DFT results

RPBE//rev-vdW-DF2 gives the reaction CH3OH* → CH3O* + H* on Rh(211) precovered with 1.7 (MeCp) per nm² (1.78 nm² cell) (remark: the layer has a lower arrangement that the search missed; the clean surface's cell may differ in width) an E$_{TS}$(covered) − E$_{TS}$(clean), both relative to the gas phase of 0.09 eV.

HISS gives the point defect V$_{As}$ in zinc-blende aluminum arsenide in No. 216 (total magnetic moment 1 μB for q = 0 and 0 μB for q = -1) (remark: one charge is never the lowest (negative U); from an extrapolated curve; such barriers missed their lab check, and real ones can be far lower) a hole capture barrier E$_{b}$ (classical, CCD, initial charge state q = -1) of 0.92 eV.

PBEsol gives interstitial Au diffusion in α-alumina in No. 167 (path: the lowest for long-range travel, charge +1) (remark: not checked against measurements) an activation barrier for hopping of 0.95 eV, a migration volume ΔV$_{m}$ = ∂E$_{m}$/∂P of -0.1 Å^3, a ∂E$_{m}$/∂ε$_{biax}$ in the (001) plane, tensile strain positive of -42 meV/%, a min. dE_m/dε over orientations (uniaxial stress ∥ [100], tensile ε > 0) of -87 meV/% and an upper limit over orientations of the slope of hopping barrier versus tensile strain, uniaxial loading along [100] of 97 meV/%.

PBEsol predicts that the Cu atom at the coherent Rh/Ru interface with Rh(111) ∥ Ru(0001) (A = 0.75 nm² per solute, coincidence lattice of 1:1 surface meshes, azimuthal rotation 0°, Ru strained by -0.6% and -0.6%) (remark: the same calculation in r2SCAN missed its lab check; an idealized interface, with no sites tried inside the Ru; the conductor would break within itself first) has a Rice-Wang strengthening energy per solute atom (positive = strengthening, negative = embrittling), solute remaining on the Ru surface of 0.18 eV.